Within PBEsol, the CrIr5 (110) surface in P4/mmm, no. 123 (film 5.7 angstroms in thickness) (remark: doubtful) is found to have a magnetic moment per atom of 0.13 μB per atom.
The (110) surface of ZrRuFeSn in F-43m (4.4 Å film) was studied in BEEF-vdW, where its magnetic moment per atom equals 0.38 μB per atom.